Calculated properties

the gas-phase ion-pair formation e⁻ + SiHClBr2 → SiClBr2⁺ + H⁻ + e⁻ by ωB97M-V//ωB97X-D3(BJ) (remark: not checked against measurements) => thermodynamic energy threshold E_thr at 0 K 10.65 eV
gas-phase dissociative ionization e⁻ + SnH3(NHMe) → SnH2(NHMe) + H⁺ + 2 e⁻ by CCSD(T)//ωB97X-D3(BJ) (remark: not checked against measurements) => thermodynamic energy threshold E_thr at 0 K 16.67 eV
gas-phase negative ion formation via e⁻ + VO(NH2) → V(NH2) + O⁻ by PBE0-D3(BJ)//ωB97X-D3(BJ) (remark: not checked against measurements) => thermodynamic energy threshold E_thr at 0 K 4.60 eV
gas-phase dissociative electron attachment e⁻ + Mo(NtBu)Me2 → MoMe2 + NtBu⁻ by B2GP-PLYP-D3(BJ)//ωB97X-D3(BJ) (remark: not checked against measurements) => thermodynamic energy threshold E_thr at 0 K 4.56 eV
gas-phase ion-pair formation e⁻ + TeH(SiMe3) → TeH⁻ + SiMe3⁺ + e⁻ by CCSD(T)//ωB97X-D3(BJ) (remark: not checked against measurements) => thermodynamic energy threshold E_thr at 0 K 7.14 eV
gas-phase ion-pair formation e⁻ + WO2(OMe)2 → WO2(OMe)⁻ + OCH3⁺ (rearranged) + e⁻ by ωB97M-V//ωB97X-D3(BJ) (remark: not checked against measurements; far from the other functionals) => thermodynamic energy threshold E_thr at 0 K 9.61 eV
the gas-phase dissociative ionization e⁻ + SiH(SH) → Si(SH) + H⁺ + 2 e⁻ by CCSD(T)//ωB97X-D3(BJ) (remark: not checked against measurements) => thermodynamic energy threshold E_thr at 0 K 16.78 eV
dipolar dissociation (DD) channel e⁻ + RuHF3 → F⁻ + [RuHF2]⁺ + e⁻ (gas phase) by ωB97M-V//ωB97X-D3(BJ) (remark: not checked against measurements; a ground state's spin is unsure) => thermodynamic energy threshold E_thr at 0 K 10.43 eV
gas-phase negative ion formation via e⁻ + GeH2(OH)2 → GeH(OH)2 + H⁻ by CCSD(T)//ωB97X-D3(BJ) (remark: not checked against measurements) => thermodynamic energy threshold E_thr at 0 K 2.85 eV
gas-phase negative ion formation via e⁻ + FeCl(CO) → Fe(CO) + Cl⁻ by CCSD(T)//ωB97X-D3(BJ) (remark: not checked against measurements; a ground state's spin is unsure) => thermodynamic energy threshold E_thr at 0 K 1.41 eV
gas-phase dissociative ionization e⁻ + ZnEt(OEt) → Zn(OEt)⁺ + C2H5 + 2 e⁻ by ωB97M-V//ωB97X-D3(BJ) (remark: not checked against measurements) => thermodynamic energy threshold E_thr at 0 K 11.13 eV
dipolar dissociation (DD) channel e⁻ + SiClI → Cl⁻ + [SiI]⁺ + e⁻ (gas phase) by CCSD(T)//ωB97X-D3(BJ) (remark: not checked against measurements) => thermodynamic energy threshold E_thr at 0 K 7.90 eV